C14H26Cu2N4O10 (space group P-1, triclinic) by r2SCAN+rVV10 => average Bader volume of N 12.5 Å³, average Bader volume of H 5.0 Å³, average Bader volume of Cu 9.6 Å³, average Bader volume of C 8.4 Å³, average Bader volume of O 15.9 Å³
quadruple perovskite Ru4Cu3NdO12 by r2SCAN+U => average Bader volume of Nd 14.6 Å³, average Bader volume of Cu 9.9 Å³, average Bader volume of Ru 10.6 Å³, average Bader volume of O 10.2 Å³